Computed values

Task: estimate the PBEsol result for EuIn2 (Imma) (lattice fixed to that of EuCd2).
Answer: magnetic moment per atom 2.42 μB per atom

Q: What does PBEsol give for Mn13Fe3 (Amm2) (remark: doubtful)?
A: The incompressibility is 201 GPa.

Q: What does HSEsol give for Sn3S4Te2 (P3m1)?
A: The calculated energy band gap is 0.00 eV.

Task: estimate the r²SCAN result for Cd4SeTe3 (P3m1).
Answer: density 5.611 g/cm^3, average nearest-neighbor distance ⟨dNN⟩ 2.771 Å, a 4.566 Å, c lattice constant 14.94 Å and average of the 4 shortest interatomic distances from the Se site 2.719 Å

Task: estimate the PET-OMAD-S (machine-learned potential) result for BeHg3S2Se2 (R3m).
Answer: Voigt–Reuss–Hill shear modulus 13.31 GPa, Hill-averaged Young's modulus 37.02 GPa, C11 65.24 GPa, C12 45.77 GPa, C13 45.66 GPa and C33 122.0 GPa

Q: What does PBEsol give for Ag3NbS3Se (R3m)?
A: The incompressibility is 29 GPa.

Q: What does r²SCAN give for Ti3Nb3CN5 (P3m1)?
A: The formation enthalpy is -1.46 eV per atom.

Task: estimate the SevenNet-0+D3(BJ) (machine-learned potential) result for double perovskite Ba2ScNbO6.
Answer: volume per atom 14.2 Å^3/atom

Q: What does PBEsol give for Li12As2BiP (Imm2) (uniaxially strained by -1.2% along [010])?
A: The E_strain is 0.704 meV/atom and the applied uniaxial stress (σ > 0 for tension) is -1.111 GPa.

Q: What does r²SCAN give for Dy2RePt3Si4 (P-4m2)?
A: The magnetic moment per atom is 0.97 μB per atom.

Task: estimate the HSE06+D3(BJ) result for LaZnPTe (R-3m) (remark: doubtful: it includes the strain energy of another functional's geometry).
Answer: formation enthalpy -1.01 eV per atom

Task: estimate the PBEsol result for Sc3Ni2Ag3 (P-62m).
Answer: minimum optical phonon frequency ω_min at the Γ point (imaginary modes negative) 82.50 cm⁻¹